Computed values

Crystal & Case & Theory & Remark & Result \\
\hline
dicobalt hexacarbonyl tert-butylacetylene adsorbed on fluorinated β-Ga2O3(010), with 2.9 terminal F and 8.7 bridging F per nm² & intact molecule, surface coverage 0.73 nm^-2 & r²SCAN+rVV10 & the surface is metastable, as it has a lower form & shortest bond length between an O atom of the adsorbate and an Ga atom of the surface 2.17 Å; largest change in Co-C bond length on adsorption -0.032 Å; largest change in C-O bond length on adsorption 0.019 Å \\
atomic O adsorbed on GaN(10-10), with one F on each top Ga and one H on each top N & coverage 1.01 per nm² & r²SCAN+rVV10 & a bond of the surface opens & shortest bond length between an O atom of the adsorbate and an Ga atom of the surface 1.80 Å; shortest bond length between an O atom of the adsorbate and an N atom of the surface 1.43 Å \\